Calculations on SrCa2PbSe4 in No. 10 with r2SCAN-L yield a reciprocal of the direction-averaged inverse hole effective mass of 0.774 mₑ.